SevenNet-l3i5 (machine-learned potential) predicts that CoFe$_{2}$Ni [Pmma] (+3% biaxial strain in the (010) plane) has an atomic volume of 11.5 Å^3/atom.